HfO2 (Pca21), interstitial Ag / r2SCAN with HSE06 band edges (remark: a lower state may be missing; the carriers may be the host's own; such peaks were too low in GaN) / photoluminescence peak energy for radiative recombination of a valence-band hole with the defect in charge state -1 3.13 eV
tetragonal PbTiO3, tantalum interstitial (Ta_{i}) / r2SCAN with HSE06 band edges (remark: a lower state may be missing; an unsure finite-size correction; the guest may have taken a host atom's site; such peaks were too low in GaN) / photoluminescence peak energy for radiative recombination of a valence-band hole with the defect in charge state +4 1.11 eV
paratellurite (TeO2), niobium dopant on a tellurium site (Nb_{Te}) / r2SCAN with HSE06 band edges (remark: such peaks were too low in GaN; this method missed its lab check on levels) / photoluminescence peak energy for radiative recombination of a valence-band hole with the defect in charge state -1 1.66 eV
cubic AlAs, palladium interstitial (Pd_{i}) / r2SCAN with HSE06 band edges (remark: a lower state may be missing; such peaks were too low in GaN) / luminescence band maximum for radiative capture of an electron by the defect with charge +1 1.43 eV
Al7BN8 (Cm), C on B's site, an ordered alloy / r2SCAN with HSE06 band edges (remark: such peaks were too low in GaN; this method missed its lab check on levels) / photoluminescence peak energy for radiative recombination of a valence-band hole with the defect in charge state 0 2.28 eV
MgO (Fm-3m), K on Mg's site / r2SCAN with HSE06 band edges + a polaron self-interaction correction (remark: such peaks were too low in GaN; this method missed its lab check on levels) / luminescence band maximum for radiative capture of an electron by the defect with charge 0 4.01 eV
α-As2Se3, bromine dopant on a selenium site (Br_{Se}), site 4e (2 × As, mean bond length 2.43 Å) / r2SCAN+rVV10 with HSE06 band edges (remark: such peaks were too low in GaN; this method missed its lab check on levels) / photoluminescence peak energy for radiative recombination of a valence-band hole with the defect in charge state 0 0.62 eV
alpha-Si3N4, bismuth dopant on a silicon site (Bi_{Si}), 6c Wyckoff site, 4 N neighbors, mean distance 1.74 Å / r2SCAN with HSE06 band edges + a polaron self-interaction correction (remark: a charge may not be stable; such peaks were too low in GaN; this method missed its lab check on levels) / luminescence band maximum for radiative capture of an electron by the defect with charge 0 2.70 eV
cubic Sc2O3, silicon interstitial (Si_{i}) / r2SCAN with HSE06 band edges (remark: a lower state may be missing; such peaks were too low in GaN) / photoluminescence peak energy for radiative recombination of a valence-band hole with the defect in charge state 0 3.07 eV
anatase (TiO2), cobalt interstitial (Co_{i}) / r2SCAN with HSE06 band edges (remark: a lower state may be missing; such peaks were too low in GaN) / photoluminescence peak energy for radiative recombination of a valence-band hole with the defect in charge state +2 0.97 eV
monoclinic ZrO2 (P21/c), As on O's site, on the 4e site with 3 Zr + 1 O neighbours at a mean 2.21 Å / r2SCAN with HSE06 band edges (remark: such peaks were too low in GaN; this method missed its lab check on levels) / photoluminescence peak energy for radiative recombination of a valence-band hole with the defect in charge state -1 2.39 eV
beta-Ga2O3 (C2/m, monoclinic), vanadium dopant on a gallium site, at the 4i position with 6 O nearest neighbours at 2.00 Å on average / r2SCAN with HSE06 band edges (remark: such peaks were too low in GaN; this method missed its lab check on levels) / photoluminescence peak energy for radiative recombination of a valence-band hole with the defect in charge state 0 1.82 eV